{"formula": "Cd₂HfSnO₆", "sg": "#8", "xc": "DFT (PBEsol)", "mixing enthalpy with respect to C2/m CdSnO₃ and C2/m CdHfO₃ [meV/atom]": 7.133}